dipolar dissociation (DD) channel e⁻ + GeClI → I⁻ + [GeCl]⁺ + e⁻ (gas phase) / PBE0-D3(BJ)//ωB97X-D3(BJ) (remark: not checked against measurements) / 0 K thermochemical limit for the reaction 7.28 eV
bcc Mo(110)–fcc Cu(111) heterointerface (interfacial N, Γ = 7.8 atoms/nm²), listed from the bottom up, matched at 11:14 surface cells, strained by up to 1.7%, each crystal's close-packed rows turned from the last one's by 4° / LAK + Landauer transport (remark: the same calculation in r2SCAN missed its lab check on sharp joins of pure metals; an idealized interface) / RA 1.11 fΩ m² / average reflection probability R for electrons incident from the lower Mo side 55.0 % / average probability that an electron coming from the upper Cu is reflected 55.6 % / Landauer conductance divided by cross-sectional area 0.4958 ×10¹⁵ S/m²
RhAl(110)/w-GaN(0001)/RhAl(110) heterostructure under short-circuit boundary conditions, 8 cation planes thick, CsCl-type RhAl strained to fit the film, abrupt single-domain model / PBEsol with a finer k-mesh on r²SCAN+rVV10 geometries (remark: the same calculation in HSE06 missed its lab check; the electrode is strained by up to 7.4%; in GaN, electron barriers came out too high and hole barriers too low) / electron SBH at the interface on the tail side of the polarization vector 0.42 eV / electron Schottky barrier height with polarization pointing toward the interface 1.11 eV / hole barrier Φ_h at the interface with negative bound polarization charge 1.48 eV / p-type SBH (polarization into the interface) 0.79 eV
SiMe2Cl2 adsorbed on amorphous Al2O3 with 7.2 OH per nm², coverage 0.90 per nm², intact / HSE06-D3//r²SCAN+rVV10 (remark: not checked against measurements; one small patch, and a learned potential made the glass; the surface is metastable, as it has a lower form; at best metastable, as a reacted form is lower in r2SCAN+rVV10) / adsorption energy, defined as E(adsorbate/surface) − E(surface) − E(free adsorbate) -0.84 eV
ALD surface step MoOCl4* + B* → MoOCl3* + BCl* on Mo(110) with 23.2 nm⁻² of preadsorbed B, 1.12 nm² cell / rev-vdW-DF2 (remark: the barrier may be too high, as the path starts above the reactants' lowest state; DFT didn't follow the whole path) / stretched Mo-Cl bond length in the TS geometry (bond breaking) 2.29 Å / Cl–B distance in the transition state, forming bond 3.32 Å / magnitude of the imaginary vibrational wavenumber at the saddle point, slab kept rigid 14 cm-1 / Bader charge on the adsorbate in the transition state (net) -1.21 e / zero-point energy correction to the forward activation energy 0.00 eV
GaAs:Zn (F-43m, N_Zn = 8.1×10²⁰ cm⁻³, 3.7% of Ga sites), periodic array of neutral dopants, at the undoped r2SCAN lattice, no spin-orbit coupling / TASK on r²SCAN geometries (remark: not checked against measurements) / conduction band energy at the L point with respect to the CBM in the pristine host 0.337 eV / change with doping in the height of the L valley above the conduction band edge 0.004 eV
clean Ru(0001), CF3C2H4SH adsorbed, 1.01 nm² cell / transition-state theory on optB88-vdW//r²SCAN+rVV10 (remark: not checked against measurements) / Arrhenius E_des for intact molecular desorption at 250 °C 1.52 eV / log10[k_des,mol (s⁻¹)] at 150 °C 0.4 / log10[k_des,mol (s⁻¹)] at 250 °C 3.9 / log10[k_des,mol (s⁻¹)] at 350 °C 6.2 / log10[k_des,mol (s⁻¹)] at 450 °C 7.9
gaseous Nb(NMe2)2⁻, triplet, anion of: bis(dimethylamido)niobium / PBE0-D3(BJ)//ωB97X-D3(BJ) / E_el(quintet) − E_el(triplet) 0.07 eV
gaseous Zn(nBu), name: butylzinc / ωB97M-V//ωB97X-D3(BJ) / Zn 4s character of the vertically ionized orbital 48 % / C 2p character of the vertically ionized orbital 30 % / C 2s character of the vertically ionized orbital 5 % / vacated-MO fraction outside the free atoms' occupied AO shells (vertical ionization) 13 % / RMS radius of the orbital vacated by vertical ionization 2.0 Å
gas-phase ion-pair process e⁻ + GeCl2(NH2) → GeCl2⁺ + NH2⁻ + e⁻ / ωB97M-V//ωB97X-D3(BJ) (remark: not checked against measurements) / 0 K thermochemical limit for the reaction 11.03 eV
2H-WS2 (space group P63/mmc), Fe on W's site / HSE (remark: less sure for a partly filled d or f shell; this method missed its lab check) / ε(0/−) − E_v 0.48 eV / E_c − ε(0/−) 1.11 eV / ε(−/2−) − E_v 1.13 eV / E_c − ε(−/2−) 0.46 eV
monoclinic HfO2 (space group #14), Hf-site Hg (HgHf), net spin 1 μB at charge -1 and 0 μB at charge -2 / r²SCAN (remark: such values missed their lab check) / E(q = -1, R_eq of q = -2) − E(q = -1, R_eq of q = -1) 0.64 eV / S (q = -1, from the q = -2 geometry) 18 / effective phonon energy ħΩ in charge state -1, along the -1/-2 configuration coordinate 24 meV / E(q = -2, R_eq of q = -1) − E(q = -2, R_eq of q = -2) 0.82 eV / S (q = -2, from the q = -1 geometry) 24 / effective phonon energy ħΩ in charge state -2, along the -1/-2 configuration coordinate 26 meV
Ru-for-Al substitution at the Σ5 (310)[001] STGB of θ-CuAl2, one solute atom per 0.91 nm² / r²SCAN (remark: not checked against measurements) / effect of solute on work of separation, per solute atom, Rice-Wang (positive = cohesion-enhancing, negative = embrittling), without solute rearrangement to other surface sites 0.47 eV / change in the Griffith work of interfacial separation due to the solute (solute left at the site where cleavage finds it) 0.08 J/m² / E_seg^FS (substitutional in bulk CuAl2 → as-cleaved surface site, negative = bound) -0.26 eV
distorted cubic TaN(100) without adsorbates, C atom (bonded to H, C and N, and to Ta of the surface; one of 2 alike) of intact adsorbed pyridine, coverage 0.65 per nm² / RPBE ΔSCF on r²SCAN+rVV10 geometries (remark: its lab check passed, but had no case like this; the thin slab distorts; the surface is metastable, as it has a lower form; the slab is probably too thin, so it may be 0.4 eV off) / C 1s core-level binding energy relative to E_F (calibrated against one experimental peak) 285.25 eV
SiGe:Ga (F-43m, N_Ga = 7.3×10²⁰ cm⁻³, 3.12% of Ge sites), ordered alloy, periodic array of neutral dopants, at the undoped r2SCAN lattice, no spin-orbit coupling / LAK on r²SCAN geometries (remark: not checked against measurements) / band velocity at the Fermi surface normalized to the undoped band's (corrected for the dopant array's band folding) 1 / unfolded spectral weight at the Fermi level 93 % / Ga character of the band at the Fermi surface 4.5 % / projected weight of the undoped band on the atom to be replaced, at the Fermi surface 1.8 %
diamond cubic Si (space group #227), Pt substitutional paired with a C interstitial defect (Pt_Si–C_i), charge -1, spin 1/2, about Cs symmetry, nucleus: Si with 1 C at 1.81 Å and 3 Si at 2.34 to 2.42 Å, 1.81 Å from the atom with the most spin / r²SCAN on HSE06 geometries (remark: the isotropic part lacks core polarization) / isotropic HFCC of ²⁹Si 33.2 MHz / anisotropic part b of the silicon-29 hyperfine interaction (where A∥ = a + 2b) -0.92 MHz